## Co1 Mo6 Rh1 in Pm-3
AM05+SOC results
remark: doubtful: it includes the strain energy of another functional's geometry
energy of mixing ΔE_mix (reference states: Mo3Rh and Mo3Co, both in space group Pm-3n): 6.026 meV atom⁻¹

## Cu3 La2 Si1 (10-10) surface in P63/mmc, 14.3 Å thick layer
r2SCAN results
surface energy per unit area: 1.0 J m-2

## Ag1 Ba1 O2 in P4/mmm
v2-sregTM results
density of electronic states g(E) within roughly 0.4 eV on either side of the Fermi level: 0.187 states/eV per atom

## Mg1 S8 V4 in F-43m
PBEsol+DMFT results
theoretical bandgap: 0.0 eV

## Ba1 Bi1 Ge1 Pt2 (010) surface in P21/m, 9.3 Å thick layer
r2SCAN results
average nearest-neighbor distance ⟨dNN⟩: 2.680 Å
separation of the film's two opposite outermost atomic planes: 7.586 Å
minimum distance between any two atoms: 2.414 Å

## Br1 N1 Zn2 in Pna21
PBEsol results
enthalpy of formation: -0.5 eV per atom

## Ir4 Mo5 Pt2 W1 in Pmm2, neutral molybdenum vacancy (VMo) (site 3 of 5), cell size N_atoms = 48
HSE06 results
density of electronic states g(E) within roughly 0.4 eV on either side of the Fermi level: 0.542 states/eV per atom

## Bi4 Ga1 Si3 Sn4 in Cm
HSE06 results
theoretical bandgap: 0.0 eV

## full-Heusler FeCo2Ga, tungsten incorporated on the gallium sublattice (WGa), 1 out of 8
optPBE-vdW results
remark: doubtful: it includes the strain energy of another functional's geometry
ΔE_sub: 1.4 eV

## ramsdellite titanium(IV) oxide in Pnma, tungsten incorporated on the titanium sublattice (WTi), 1 out of 8
PBEsol+SOC results
remark: doubtful: the moment doesn't fit the electron count, so bands are partly filled on this k-mesh
net spin magnetisation per cell: 1.727 Bohr magnetons
maximum site-projected spin moment: 0.687 Bohr magnetons
maximum on-site orbital magnetic moment (absolute value): 0.169 Bohr magnetons

## lithium hexafluorogermanate in P42/mnm
HSE06 results
lattice parameter along the a axis: 4.598 Å
unit cell dimension c: 8.827 Å
mass per unit volume: 3.568 g/cm3
average nearest-neighbor distance ⟨dNN⟩: 1.852 Å
minimum distance between any two atoms: 1.800 Å

## Ti5MnIr6 in P2/m, V substituting for Ti (next to 8 Ir and 4 Ti), 1 in 10
PBEsol results
remark: not the ground state
density of electronic states g(E) within roughly 0.4 eV on either side of the Fermi level: 0.818 states/eV per atom
spin polarization around the Fermi energy: -11.26 %
net spin magnetisation per cell: 7.239 Bohr magnetons
maximum site-projected spin moment: 3.156 Bohr magnetons